Computed values

formula & system & method & remark & adsorption energy before reaction (negative if bound) [eV] & reaction energy relative to the separated reactants [eV] \\
\hline
2×1-reconstructed Si(001), otherwise H-terminated & reaction PH2C(CH3)3(g) → PHC(CH3)3* + H* (dissociative adsorption) at neighbouring atoms of two dimers in one row (bare Si and bare Si), slab model with a 2.36 nm² lateral cell & RPBE//r2SCAN+rVV10 & not checked against measurements & -0.74 & -1.81 \\